Computed values

Compound	Symmetry	Functional	Result
ordered Zr₀.₅Ti₀.₅Ag₄	C2/m, No. 12	SevenNet-l3i5 (machine-learned potential)	shear modulus (Hill average) 27.01 GPa; Young's modulus (Hill average) 74.23 GPa; highest zone-centre vibration of the computed cell 171.6 cm⁻¹; energy of mixing from ZrAg4 and TiAg4 in the Immm structure 3.457 meV/atom; Poisson's ratio (Hill average) 0.374; longitudinal speed of sound in a polycrystal 3.831 km/s
Ni₅Ag₄	C2/m, No. 12	PET-OMat-S (machine-learned potential)	shear modulus (Hill average) 35.05 GPa; Young's modulus (Hill average) 96.28 GPa; highest zone-centre vibration of the computed cell 266.9 cm⁻¹; Poisson's ratio (Hill average) 0.373; longitudinal speed of sound in a polycrystal 4.238 km/s; transverse speed of sound in a polycrystal 1.905 km/s
In₃CuSr	I4mm, No. 107	MACE-MPA-0 (machine-learned potential)	shear modulus (Hill average) 19.84 GPa; Young's modulus (Hill average) 51.71 GPa; elastic constant C11 64.63 GPa; elastic constant C12 24.58 GPa; elastic constant C13 38.37 GPa; elastic constant C33 65.32 GPa
Sc2AgAuSn2S8	Imm2	DFT-PBEsol	shear modulus (Hill average) 23.14 GPa; Young's modulus (Hill average) 63.18 GPa; highest zone-centre vibration of the computed cell 361.9 cm⁻¹; energy of mixing from ScAgSnS4 and ScAuSnS4 in the Imma structure -0.382 meV/atom; Poisson's ratio (Hill average) 0.365; longitudinal speed of sound in a polycrystal 4.717 km/s
In₃Au₇	P3̄c1, No. 165	PET-MAD-S 1.6 (machine-learned potential)	shear modulus (Hill average) 13.96 GPa; Young's modulus (Hill average) 39.79 GPa; elastic constant C11 108.0 GPa; elastic constant C12 75.37 GPa; elastic constant C13 75.64 GPa; elastic constant C33 130.0 GPa
SnCdSb₂	I4̄2d, No. 122	DFT-r2SCAN	shear modulus (Hill average) 20.13 GPa; Young's modulus (Hill average) 52.21 GPa; elastic constant C11 60.49 GPa; elastic constant C12 33.81 GPa; elastic constant C13 34.09 GPa; elastic constant C33 59.97 GPa
ordered Cd₀.₅Zn₀.₅S	I4̄2d, No. 122	DFT-r2SCAN	shear modulus (Hill average) 25.22 GPa; Young's modulus (Hill average) 67.54 GPa; elastic constant C11 91.53 GPa; elastic constant C12 60.65 GPa; elastic constant C13 60.04 GPa; elastic constant C33 85.66 GPa
NbRb₂Br₂I₄	C2/m, No. 12	DFT-PBEsol	shear modulus (Hill average) 5.57 GPa; Young's modulus (Hill average) 14.48 GPa; Poisson's ratio (Hill average) 0.300; longitudinal speed of sound in a polycrystal 2.045 km/s; transverse speed of sound in a polycrystal 1.092 km/s; elastic Debye temperature 109.2 K